Simulation summary

formula; symmetry; functional; reflectance (450 nm) [%]; reflectance (550 nm) [%]; reflectance (633 nm) [%]; reflectance (650 nm) [%]
InAg2Sc2; P4/mbm; DFT-r2SCAN; 48; 55; 52; 51